| formula | case | method | remark | result |
|---|---|---|---|---|
| amorphous gallium zinc oxide with an atomic Ga:Zn ratio of 5:1 | Ga atom (with a share of the trapped electrons; neighbours O at 1.84, 1.89 and 1.92 Å; nearest metal Ga at 2.38 Å; 2.28 Å from the defect) at interstitial H (charge -1; as a hydroxyl; nearest metals Ga at 2.3 Å, Ga at 2.4 Å, Ga at 2.6 Å, Ga at 2.7 Å and Zn at 3.1 Å) | LAK on r2SCAN geometries | such values missed their lab check; a learned potential made the glass; metals trap two of the electrons | ⁷¹Ga QCC (C_Q) -30.0 MHz; electric-field-gradient (EFG) asymmetry η 0.50 |
| bare hexagonal La2O3(0001) | ordered monolayer of the thiol C12H26S (R-SH → RS* + H*, R = dodecyl, H* on a surface anion), 4.99 molecules per nm², 2 per cell | rev-vdW-DF2 | includes a rearrangement of the surface | number of gauche defects in the chains 0 per cell; average number of bonds between adsorbate and surface, Nb 3 per molecule; mean bond length between adsorbate S and surface La 3.08 Å |